{"compound": "Sc3Ir2Ga4", "system": "(001)-oriented slab, about 14 Å thick, orientation given in the ordered crystal's axes, with aluminum in place of the outermost gallium", "method": "HSE06", "density of states within about 0.2 eV of the Fermi level [states/eV per atom]": 0.415}
{"compound": "FrRbO4", "space_group": "C2/m", "system": "(010) surface, 6.4 Å film", "method": "r²SCAN+D3(BJ)-ATM", "density of states within about 0.2 eV of the Fermi level [states/eV per atom]": 2.155}